Calculated properties

Q: What does detailed balance with unit sticking on RPBE//rev-vdW-DF2 give for adsorbed WF<sub>4</sub> on W(110) (remark: the same calculation in rev-vdW-DF2 missed its lab check on binding energies)?
A: The log10 k<sub>des</sub>(200 °C) in s⁻¹ is -15.8, the log10 k<sub>des</sub>(300 °C) in s⁻¹ is -10.0 and the log10 k<sub>des</sub>(400 °C) in s⁻¹ is -6.0.

Task: estimate the DFT-LDA result for a perovskite (SrHfO<sub>3</sub>)_8 cell with 1 O missing and Mg occupying 1 of the Hf positions (lowest arrangement found, stress-free, space group P1, pseudocubic axes a ≤ b ≤ c) (remark: the same calculation in r2SCAN+rVV10 missed its lab check).
Answer: soft TO mode frequency for E ∥ a 197 cm-1, soft-mode frequency (E ∥ b) 250 cm-1, ω<sub>soft</sub> (E ∥ c) 211 cm-1, fraction of the a-axis ionic permittivity due to the soft mode 0.12, relative weight of the soft mode in the phonon part of the permittivity (E ∥ b) 0.08 and soft-mode fraction of the ionic dielectric constant along c 0.13

Task: estimate the rev-vdW-DF2//r2SCAN+rVV10 result for the reaction Si* + CH3COOH(g) → Si(CH3COO)* + H* (on O) at a top Si atom (originally bonded to 4 O) on amorphous SiO2 with 1.4 free OH per nm² (1.45 nm² cell) (remark: not checked against measurements; one patch of a glass that a learned potential made; the site is in a strained three-membered ring; the surface is metastable, as it has a lower form).
Answer: reaction energy of the ligand uptake step -1.60 eV

Task: estimate the RPBE//rev-vdW-DF2 result for breaking of the H–O bond of surface-bound OH, giving H* and O*, on Mo(110) predosed to 10.7 O per nm² (1.12 nm² cell) (remark: not checked against measurements; the layer rearranges into a lower form than its reference; the layer has a lower arrangement that the search missed).
Answer: ΔE of reaction with adsorbates at infinite separation -0.55 eV